LAK on r2SCAN geometries predicts that an In atom (bonded to 6 O; 3.75 Å from the defect) at an O vacancy (charge +2; the missing O was bonded to 2 In and 1 Ga; nearest metals Ga at 2.0 Å, In at 2.3 Å, In at 2.6 Å, Ga at 2.9 Å and Ga at 3.7 Å) in amorphous In-Ga oxide (In:Ga = 2:1) (remark: such values missed their lab check, which had only other elements; a learned potential made the glass) has a C_Q(¹¹⁵In) of -226 MHz.